Computed values

Formula & Symmetry & Method & Result \\
\hline
rhombohedral YKS₂ & R-3m & HSE06@PBE & calculated min. direct gap 4.197 eV \\
orthorhombic Al₂Sc₃N₅ & Immm & PET-OMat-S+D3(BJ) (machine-learned potential) & cell volume per atom 10 A^3/atom \\